Simulation summary

At the r²SCAN and r²SCAN+rVV10 level, Br₃Cs (space group No. 62) shows a highest infrared-active longitudinal optical mode frequency of 230 cm-1.
According to r²SCAN+U and HSE06, In₂O₇V₂ (space group No. 8) has a highest infrared-active longitudinal optical mode frequency of 843 cm-1.
At the r²SCAN and r²SCAN+rVV10 level, Cl₃N₃Ti (space group No. 2) shows a highest infrared-active longitudinal optical mode frequency of 2232 cm-1.
At the r2SCAN level, ST12 Ge shows a highest infrared-active longitudinal optical mode frequency of 274 cm-1. Experiment gives Ge (diamond, Fd-3m) a zone-centre LO phonon of 9.12 THz.
At the r²SCAN and r²SCAN+rVV10 level, RuBi4Br2 (space group C2/m) shows a highest infrared-active longitudinal optical mode frequency of 219 cm-1.
According to r²SCAN and r²SCAN+rVV10, SrSn3Se4 (space group Pm) has a highest infrared-active longitudinal optical mode frequency of 205 cm-1.
At the PBEsol+U level, rhodochrosite (CMnO₃) (space group No. 167) shows a highest infrared-active longitudinal optical mode frequency of 1544 cm-1.
At the r²SCAN and HSE06 level, Gd₂O₁₅W₄ (space group No. 14) shows a highest infrared-active longitudinal optical mode frequency of 1013 cm-1.
At the r²SCAN and HSE06 level, Gd3CuSnS7 (space group P63) shows a highest infrared-active longitudinal optical mode frequency of 394 cm-1.
At the r2SCAN level, IrPSe (space group No. 29) shows a highest infrared-active longitudinal optical mode frequency of 461 cm-1.
According to r²SCAN and PBEsol+U, As₂Ba₂Mn₂O (space group No. 12) has a highest infrared-active longitudinal optical mode frequency of 527 cm-1.
At the r²SCAN+U+rVV10 and HSE06 level, CdI2-type VI2 (space group P-3m1) shows a highest infrared-active longitudinal optical mode frequency of 222 cm-1.
According to r²SCAN and r²SCAN+rVV10, Ag₂Se₃Si (space group No. 36) has a highest infrared-active longitudinal optical mode frequency of 472 cm-1.
According to r²SCAN and r²SCAN+rVV10, BaBi₂Mg₂ (space group No. 164) has a highest infrared-active longitudinal optical mode frequency of 246 cm-1.
According to r²SCAN+rVV10 and PBEsol+U, In₂MnS₂Se₂ (space group No. 5) has a highest infrared-active longitudinal optical mode frequency of 328 cm-1.
According to r2SCAN, Ga₄In₂O₉ (space group No. 165) has a highest infrared-active longitudinal optical mode frequency of 665 cm-1.
According to r2SCAN, MgP₄Si₂Sr (space group No. 82) has a highest infrared-active longitudinal optical mode frequency of 534 cm-1.
At the r2SCAN level, BaO₂Sn (space group No. 14) shows a highest infrared-active longitudinal optical mode frequency of 619 cm-1.
At the r²SCAN+rVV10 and HSE06 level, F₂MnS₆ (space group No. 12) shows a highest infrared-active longitudinal optical mode frequency of 473 cm-1.
At the r²SCAN+U and HSE06 level, Ca₂CoO₆W (space group No. 146) shows a highest infrared-active longitudinal optical mode frequency of 835 cm-1.
At the r²SCAN+U and HSE06 level, YCrGeO5 (space group Pbam) shows a highest infrared-active longitudinal optical mode frequency of 880 cm-1.
At the r²SCAN and HSE06 level, Bi₂CaO₆Ru (space group No. 5) shows a highest infrared-active longitudinal optical mode frequency of 643 cm-1.
According to r2SCAN, AlH₆Na₃ (space group No. 14) has a highest infrared-active longitudinal optical mode frequency of 1486 cm-1.
At the r²SCAN and r²SCAN+rVV10 level, AlPS4 (space group P-42c) shows a highest infrared-active longitudinal optical mode frequency of 599 cm-1.
At the r²SCAN and r²SCAN+rVV10 level, HoKS₂ (space group No. 166) shows a highest infrared-active longitudinal optical mode frequency of 305 cm-1.
At the r2SCAN level, MgNbO₆Ta (space group No. 18) shows a highest infrared-active longitudinal optical mode frequency of 911 cm-1.
According to r²SCAN and r²SCAN+rVV10, K₂S₃Ti (space group No. 15) has a highest infrared-active longitudinal optical mode frequency of 501 cm-1.
At the r²SCAN and r²SCAN+rVV10 level, AsCa₄NTe (space group No. 63) shows a highest infrared-active longitudinal optical mode frequency of 486 cm-1.
According to r²SCAN and r²SCAN+rVV10, P₂S₆Sn₂ (space group No. 148) has a highest infrared-active longitudinal optical mode frequency of 588 cm-1.
At the r²SCAN and r²SCAN+rVV10 level, AgGaP2S6 (space group C2) shows a highest infrared-active longitudinal optical mode frequency of 582 cm-1.
At the r²SCAN and r²SCAN+rVV10 level, GaInSe₂Te₂Zn (space group No. 5) shows a highest infrared-active longitudinal optical mode frequency of 250 cm-1.
At the r2SCAN level, Na₂O₃S₂ (space group No. 14) shows a highest infrared-active longitudinal optical mode frequency of 1175 cm-1.